HSE06 run on substitutional N on the O site near the interface of SiO₂ on the polar faces of GaN, 2.6 Å into the amorphous SiO2 from interface 2, the N face, (000-1), of GaN against SiO2, at a site bonded to 2 Si (remark: one site in one model; this method missed its lab check) finished: (0/-1) charge transition level above the a-SiO₂ VBM = 3.18 eV, trap level (0/-1) below EC of a-SiO₂ = 4.29 eV